* (1 0 3) tetragonal GdSi2 surface: r²SCAN specific surface energy 0.75 J/m^2
* Sr5Bi3 (P63/mcm): GGA-PBEsol (remark: the magnetic order is undecided) magnetic moment per atom 0.10 μ_B/atom
* NaLaW2O8 (I-4): HSE06+D3 magnetic moment per atom 0.00 μ_B/atom
* Mn2Al2B (Cmcm): r²SCAN magnetic moment per atom 0.00 μ_B/atom